First-principles data

We ran DFT (PBEsol) on Mg2SO [Cmmm] (+3.6% shear strain between [010] and [100]) and found that its static εr is 6.9.
When HgRbLiTe [F4̄3m] is calculated with DFT (PBEsol) (remark: doubtful: the cell is unstable against strain in DFT), the C11 is 34.62 GPa, the C12 is 13.30 GPa and the C44 is -28.11 GPa.